crystal	case	functional	remark	lower-bound estimate of the decadic logarithm of the uptake-rate ratio of TiN(100) to Si$_3$N$_4$ at 150 °C	lower-bound estimate of the decadic logarithm of the uptake-rate ratio of TiN(100) to Si$_3$N$_4$ at 250 °C	lower-bound estimate of the decadic logarithm of the uptake-rate ratio of TiN(100) to Si$_3$N$_4$ at 350 °C	upper bound on log10(r_TiN(100)/r_Si$_3$N$_4$) at 150 °C	upper bound on log10(r_TiN(100)/r_Si$_3$N$_4$) at 250 °C	upper bound on log10(r_TiN(100)/r_Si$_3$N$_4$) at 350 °C
pristine TiN(100) compared to amorphous Si$_3$N$_4$ bearing NH$_2$ (4.3 nm⁻²) and NH (4.3 nm⁻²)	initial uptake of (benzene)(1,3-cyclohexadiene)ruthenium after the inhibitor butanethiol (100 Pa; a layer with a one-molecule gap in each cell wherever it stays), at 10 Pa precursor	transition-state theory on r²SCAN+rVV10 (no better than guessing on published processes)	this method missed its lab check on sticking probabilities; first steps on ideal surfaces, not a film's selectivity; one patch of a glass that a learned potential made; the limits are for a further step that takes 1 s or no time; the slab has a lower form; this approach missed its lab check on selectivity; uptake on Si3N4 may be too low; uptake on TiN(100) is rough	-30.9	-25.0	-21.0	-26.3	-18.5	-13.4